DFT results

* Sc2Mg3Pt4 [#12]: DFT-r2SCAN unscreened Drude ħω_p 4.16 eV, lowest of the three principal unscreened plasma energies 3.18 eV, lowest plasmon energy 12.23 eV, LSPR quality factor −ε′/ε″ (λ = 633 nm) 0.73, solar absorptance αs (opaque) 35 %, light transmittance τv of a 10 nm layer 35 %
* Ti10Ga3As3 [#189]: DFT-r2SCAN unscreened Drude ħω_p 2.25 eV, lowest of the three principal unscreened plasma energies 1.90 eV, lowest plasmon energy 18.26 eV, solar absorptance αs (opaque) 45 %, light transmittance τv of a 10 nm layer 23 %, width of the hyperbolic region 0.00 eV
* Zn11AlSn [#12]: DFT-r2SCAN unscreened Drude ħω_p 6.73 eV, lowest of the three principal unscreened plasma energies 6.27 eV, lowest plasmon energy 12.88 eV, LSPR quality factor −ε′/ε″ (λ = 633 nm) 1.7, solar absorptance αs (opaque) 13 %, light transmittance τv of a 10 nm layer 10 %
* Ba2LuIrO6 [Fm-3m]: DFT-r2SCAN unscreened Drude ħω_p 1.89 eV, lowest plasmon energy 0.95 eV, transparency window width above the plasmon energy 1.13 eV, solar absorptance αs (opaque) 78 %, light transmittance τv of a 10 nm layer 75 %, average interband ε₂ between 800 and 2500 nm 0.25
* La4SbSeS2 [#10]: r2SCAN+rVV10 unscreened Drude ħω_p 3.02 eV, lowest of the three principal unscreened plasma energies 2.76 eV, lowest plasmon energy 11.31 eV, solar absorptance αs (opaque) 55 %, light transmittance τv of a 10 nm layer 64 %, width of the hyperbolic region 0.00 eV
* Sr3AgAu2 [#65]: DFT-r2SCAN unscreened Drude ħω_p 5.59 eV, lowest of the three principal unscreened plasma energies 5.45 eV, lowest plasmon energy 9.63 eV, LSPR quality factor −ε′/ε″ (λ = 633 nm) 0.18, solar absorptance αs (opaque) 39 %, light transmittance τv of a 10 nm layer 49 %
* Fe3Pd [#123]: DFT-r2SCAN unscreened Drude ħω_p 5.95 eV, lowest of the three principal unscreened plasma energies 5.88 eV, LSPR quality factor −ε′/ε″ (λ = 633 nm) 0.22, solar absorptance αs (opaque) 34 %, light transmittance τv of a 10 nm layer 24 %, width of the hyperbolic region 0.00 eV
* SmCd2 [P6/mmm]: DFT-r2SCAN unscreened Drude ħω_p 4.79 eV, lowest of the three principal unscreened plasma energies 4.16 eV, lowest plasmon energy 7.23 eV, LSPR quality factor −ε′/ε″ (λ = 633 nm) 0.52, solar absorptance αs (opaque) 43 %, light transmittance τv of a 10 nm layer 41 %
* Y2CuB2 [#65]: DFT-r2SCAN unscreened Drude ħω_p 5.04 eV, lowest of the three principal unscreened plasma energies 4.05 eV, lowest plasmon energy 15.11 eV, solar absorptance αs (opaque) 46 %, light transmittance τv of a 10 nm layer 44 %, width of the hyperbolic region 0.00 eV
* NdGa6 [#125]: DFT-r2SCAN unscreened Drude ħω_p 4.19 eV, lowest of the three principal unscreened plasma energies 2.50 eV, lowest plasmon energy 13.97 eV, solar absorptance αs (opaque) 36 %, light transmittance τv of a 10 nm layer 12 %, width of the hyperbolic region 0.00 eV
* Ag5Bi [#65]: DFT-r2SCAN unscreened Drude ħω_p 6.15 eV, lowest of the three principal unscreened plasma energies 5.93 eV, LSPR quality factor −ε′/ε″ (λ = 633 nm) 0.92, solar absorptance αs (opaque) 27 %, light transmittance τv of a 10 nm layer 30 %, width of the hyperbolic region 0.00 eV
* MgCoSi2 [#63]: DFT-r2SCAN unscreened Drude ħω_p 4.71 eV, lowest of the three principal unscreened plasma energies 3.71 eV, lowest plasmon energy 18.85 eV, solar absorptance αs (opaque) 49 %, light transmittance τv of a 10 nm layer 20 %, width of the hyperbolic region 0.16 eV